DFT results

At the SCAN+rVV10 level, La₆BiAsO₁₂ (R3̄, rhombohedral) (remark: doubtful: the cell and its end members may not have kept one structure) shows a formation energy referenced to the R3̄ phases of La₃BiO₆ and La₃AsO₆ of -19.88 meV/atom.